Within r2SCAN, O at the asymmetric 52.2° grain boundary (3 -4 0)/(2 -11 10) (Σ75) in CsCl-type NiAl (lowest arrangement found, 1.63 solute atoms per nm²) (remark: not checked against measurements; the solute changed the boundary's structure; a lower structure may exist; may depend on the cell's size) is found to have a mean E_seg per solute atom (vs. most stable site in bulk NiAl, negative = bound) of -2.76 eV.